DFT results

DFT (r2SCAN) predicts that CaIn₂P₂ (space group P6₃/mmc) (temperature: 600, carriers: electrons, doping: 19) has an AMSET n-type PF_best/PF_worst at 600 K and the optimal doping for the best axis of 4.5, a peak dimensionless figure of merit for electron carriers at 600 K with an assumed phonon thermal conductivity κph of 0.70, a CBM deformation potential E_def of 3.0 eV and a high-frequency dielectric constant used as input to AMSET of 10.1.
r²SCAN+DMFT at 600 K with a fixed double counting, paramagnetic, from the conductivity under 0.5 eV gives Mn2Fe5Al (space group I4/mmm) a plasma energy from the DMFT conductivity integrated up to 0.5 eV of 4.86 eV.
DFT (r2SCAN) predicts that the (001) surface of Li2HfS3 (space group C2/m) has an E_surf of 0.5 J m-2.
r²SCAN+U predicts that BaCoO2 (space group P3121) has a calculated density of 5.63 g/cc and a decomposition energy (negative if stable) of -2 meV per atom.
DFT (r2SCAN) gives Cd₃PCl₃ (space group Pm) an E_form of -0.9 eV per atom.
DFT (r2SCAN) gives Y₃Cu₃Sb₄ (space group I4̄3d) a magnetic moment per atom of 0.0 μ_B/atom.
G0W0 from HSE06 with spin-orbit coupling gives pyrite-type MgTe₂ (space group Pa3̄) a signed inversion gap at the G0W0 level (negative when bands are inverted) of 2.19 eV and a G0W0 class margin of 2.19 eV.
Boltzmann equation in r²SCAN gives Li₂MnV(PO₄)₂ (space group P2₁/m) a wave-like tunneling fraction of the lattice thermal conductivity at 300 K from the Boltzmann transport equation with r2SCAN of 18.85 % and a r2SCAN Boltzmann-equation mean phonon linewidth relative to frequency at 300 K of 6.11 %.
DFT (r2SCAN) predicts that the (112̄1) facet of Li₂Ni₁₂Si₇ (space group P6̄) (NM calculation) has an E_surf of 1.8 J m-2.
r²SCAN+D4 predicts that AuAsSe (space group Pca2₁) has a bulk modulus K of 41 GPa.
r²SCAN+rVV10 gives La₂SnTe (space group C2/c) a phonon mean free path at which the normalized cumulative κL reaches 0.5 (BTE with r2SCAN, T = 300 K) of 51.7 nm and a Γ_4ph/Γ_total of heat-carrying phonons at 300 K (r2SCAN, BTE) of 15.4 %.
r²SCAN with independent particles and G0W0's gap predicts that LiSi₂N₃ (space group Cmc2₁) has an Abbe number Vd of 61.0, a difference in optical absorption threshold between polarizations of 0.05 eV, a high-frequency dielectric constant ε∞ in the independent-particle approximation of 3.63, a photovoltaic efficiency limit for an absorber thickness of 500 nm of 0.0 % and an abs. coeff. (589 nm) of 0.00 per μm.
isotropic Eliashberg theory in r²SCAN gives Y₂NiGaGe₅ (space group Amm2) an isotropic Eliashberg Tc of 2.3 K.
DFT (r2SCAN) gives the (21-34) surface of NaTi8O13 (space group R-3) an E_surf of 0.9 J m-2.
r²SCAN+DMFT at 600 K, paramagnetic gives BaSrHfNbO₆ (space group F4̄3m) (double counting: following, kelvin: 600) a charge gap of the paramagnetic DMFT solution of 0.0 eV.
DFT (PBEsol) predicts that SrCaTl (space group Pnma) has a G of 13 GPa and an E of 34 GPa.
r²SCAN+rVV10, averaged at 300 K predicts that YMoN₃ (space group Pna2₁) has a direction-averaged hole mass of 2.26 mₑ.
DFT (r2SCAN) gives BaSbAs (space group P2₁/m) a transport spin polarization (negative if minority spins dominate) of 0.00 %, a smallest unscreened plasma frequency for any polarisation direction of 0.89 eV, a highest Drude plasma frequency along any direction of 4.05 eV, a ρλ product of 40.8 10⁻¹⁶ Ω m², a resistivity × electron MFP, best axis of 23.9 10⁻¹⁶ Ω m² and a ρ0λ along the worst transport axis of 205.1 10⁻¹⁶ Ω m².
DFT (r2SCAN) predicts that ZnCrO₄ (space group Cmcm) has a theoretical VBM–CBM gap of 2.2 eV.
Boltzmann equation in r²SCAN+rVV10 gives hexagonal antiperovskite Ba₃BiN a wave-like tunneling fraction of the lattice thermal conductivity at 300 K from the Boltzmann transport equation with r2SCAN of 7.85 %, a ratio of maximum to minimum directional lattice thermal conductivity at 300 K from the Boltzmann transport equation with the r2SCAN functional of 3.12, a lattice thermal conductivity along the least conductive direction at 300 K (BTE, r2SCAN) of 0.89 W m-1 K-1, a r2SCAN Boltzmann-equation mean phonon linewidth relative to frequency at 300 K of 4.23 % and a mean κ_lat at T = 300 K obtained by solving the phonon Boltzmann equation with r2SCAN force constants of 1.52 W m-1 K-1.
r²SCAN, from the optical spectrum predicts that Ca3Ni2Sn7 (space group Cmmm) has a Drude plasma frequency of 4.46 eV.
anisotropic Eliashberg theory in r²SCAN gives CuNb₂CS₂ (space group P3m1) an anisotropic Eliashberg Tc (r2SCAN, with any spin-orbit correction) of 3.7 K.
r²SCAN+rVV10 predicts that the (111) surface of Ba4O3 (space group Pm-3m) has an E_surf of 0.6 J m-2.
hybrid DFT (HSE06) predicts that Tl₂CdGeTe₄ (space group I4̄2m) (remark: without LO-TO splitting) has a maximum zone-center phonon frequency (no LO-TO splitting) of 228 cm^-1.
AMSET without the carriers' screening of phonons (r²SCAN's bands fitted to HSE06's, with spin-orbit coupling) predicts that GeSeS (space group P21/c) has an AMSET carrier mobility at a p-type doping level of 10¹⁹ cm⁻³ and T = 900 K of 2 cm²/(V s).
r²SCAN+DMFT at 600 K with a fixed double counting gives Ni2MnGa (space group I4/mmm) (double counting: fixed, kelvin: 600) a S²σ (paramagnetic, DMFT, T = 600 K) of 0.0 μW/(cm K²).
Boltzmann equation in r²SCAN gives LuSnSbO₆ (space group P312) a wave-like tunneling fraction of the lattice thermal conductivity at 300 K from the Boltzmann transport equation with r2SCAN of 1.16 %, a ratio of maximum to minimum directional lattice thermal conductivity at 300 K from the Boltzmann transport equation with the r2SCAN functional of 1.19, a lattice thermal conductivity along the least conductive direction at 300 K (BTE, r2SCAN) of 12.85 W m-1 K-1, a r2SCAN Boltzmann-equation mean phonon linewidth relative to frequency at 300 K of 0.85 % and a directionally averaged lattice contribution to the thermal conductivity at 300 K (DFT, r2SCAN) of 14.51 W m-1 K-1.
DFT (r2SCAN) predicts that CaCu₂Ga₃ (space group P6/mmm) has a spectral width of the hyperbolic region of 0.00 eV, a C* of 10, a perceptual lightness L* of 81.1, a CIE a* of 9, a b* of 4 and a minimum principal-axis plasma energy ħω_p,min of 6.10 eV.
hybrid DFT (HSE06) gives Cu2MgSnSe4 (space group I-42m) a cell volume per atom of 24 Å3/atom.
DFT (r2SCAN) gives BaSiTeO₆ (space group P312) a cell volume per atom of 14 Å3/atom.
linear response in r²SCAN gives LaNiGe₂ (space group Cmcm) an electron-phonon coupling strength of 0.40.
DFT (r2SCAN) predicts that Ag₂MgSnS₄ (space group P4̄2m) has a high-frequency dielectric constant ε∞ (r2SCAN) of 5.96.